Calculated properties

Compound; Case; Functional; Remark; Result
F_i defect in amorphous In-Ga-Zn oxide, cation ratio In:Ga:Zn = 2:3:1; site of a twofold-coordinated fluoride anion at charge -1, F–In distances of 2.22 and 2.29 Å, Fermi energy at the conduction band edge, with respect to ½F2; HISS; "a learned potential made the glass; not checked against measurements; one site in one model"; formation energy (charge -1) -4.16 eV
MoBr4 adsorbed on the Mo (110) facet; -; detailed balance with unit sticking on optB88-vdW//rev-vdW-DF2; "the same calculation in rev-vdW-DF2 missed its lab check on binding energies; some starts fell apart, so it may be short-lived"; "log10 of the desorption rate constant in s⁻¹ (200 °C) -47.4; log10 of the desorption rate constant in s⁻¹ (300 °C) -36.1; log10 of the desorption rate constant in s⁻¹ (400 °C) -28.1"